When a shorted capacitor of wurtzite Al0.67Sc0.33N (0001) between Ti-ended TiN(111) electrodes (8 cation planes thick, ordered alloy with zigzag chains of the rarer cation, rock-salt TiN strained to fit the film, abrupt single-domain model, with W in place of the metal of the electrode's first plane at its top interface, polarized away from the top interface) is calculated with r2SCAN+rVV10 (remark: not checked against measurements; the electrode is strained by up to 5.6%; an electrode reconstructed), the electric field in the film perpendicular to the interfaces (positive in the polarisation direction) is 5.6 MV/cm. We ran TASK on r2SCAN+rVV10 geometries on the short-circuited TiN(111)/Pca2_1-Hf<sub>0.5</sub>Zr<sub>0.5</sub>O<sub>2</sub>(001)/TiN(111) heterostructure with each electrode terminated by its Ti plane (8 cation planes thick, ordered alloy, rock-salt TiN strained to fit the film, abrupt single-domain model, polarization counted from cubic fluorite, with 1/2 O removed for each outermost cation at its top interface, polarized away from the top interface) (remark: not checked against measurements; the film became distorted at an interface) and found that its electric field in the film perpendicular to the interfaces (positive in the polarisation direction) is -4.6 MV/cm. We ran RPBE on r2SCAN+rVV10 geometries on a shorted FeCAP made of (111)-oriented Pca21 ZrO<sub>2</sub> and Ru(0001) electrodes (10 cation planes thick, hcp Ru strained to fit the film, abrupt single-domain model, polarization counted from cubic fluorite) (remark: not checked against measurements) and found that its electric field in the film perpendicular to the interfaces (positive in the polarisation direction) is 0.8 MV/cm. We ran LDA on r2SCAN+rVV10 geometries on a shorted FeCAP made of (001)-oriented Pca21 Hf<sub>0.5</sub>Zr<sub>0.5</sub>O<sub>2</sub> and Mo(110) electrodes (8 cation planes thick, ordered alloy, bcc Mo strained to fit the film, single domain, polarization counted from cubic fluorite, with Ge in place of all the outermost cations at its top interface, polarized toward the top interface) (remark: not checked against measurements; an interface reacted) and found that its electric field in the film perpendicular to the interfaces (positive in the polarisation direction) is -2.1 MV/cm. We ran r2SCAN+rVV10 on a shorted FeCAP made of (001)-oriented Pca21 Hf<sub>0.5</sub>Zr<sub>0.5</sub>O<sub>2</sub> and W(110) electrodes (8 cation planes thick, ordered alloy, bcc W strained to fit the film, abrupt single-domain model, polarization counted from cubic fluorite, with La in place of all the outermost cations and 1/2 O removed for each outermost cation at its top interface, polarized toward the top interface) (remark: not checked against measurements) and found that its electric field in the film perpendicular to the interfaces (positive in the polarisation direction) is 0.4 MV/cm. We ran RPBE on r2SCAN+rVV10 geometries on the short-circuited TaN(111)/Pca2_1-Hf<sub>0.5</sub>Zr<sub>0.5</sub>O<sub>2</sub>(001)/TaN(111) heterostructure with each electrode terminated by its Ta plane (8 cation planes thick, ordered alloy, rock-salt TaN strained to fit the film, abrupt single-domain model, polarization counted from cubic fluorite, with 1/2 H added for each outermost cation at its top interface, polarized toward the top interface) (remark: not checked against measurements; an electrode reconstructed) and found that its electric field in the film perpendicular to the interfaces (positive in the polarisation direction) is -0.1 MV/cm.